Computed values

DFT (r2SCAN) gives an antimony substitutional on tin in Ti2Sn in #194 (12.5% Sb) an electronic DOS in a window of about ±0.4 eV centered on the Fermi energy of 0.857 states/eV per atom.
hybrid DFT (HSE06) gives neutral vanadium on the niobium site in NbV2Ga2 in #127 (30-atom cell) an electronic DOS in a window of about ±0.4 eV centered on the Fermi energy of 0.412 states/eV per atom.